decomposition of adsorbed CH3C(O)2CC(O)O to adsorbed CH3C(O)O and adsorbed CC(O)O on the Rh(100) surface by harmonic transition-state theory on optB88-vdW//rev-vdW-DF2 (remark: the same calculation in rev-vdW-DF2 missed its lab check on barriers) => log10 of the forward rate constant in s⁻¹ at 200 °C 6.5, log10 of the forward rate constant in s⁻¹ at 300 °C 7.8, log10 of the forward rate constant in s⁻¹ at 400 °C 8.7, log10 of the backward rate constant in site⁻¹ s⁻¹ at 300 °C and unit coverages -1.7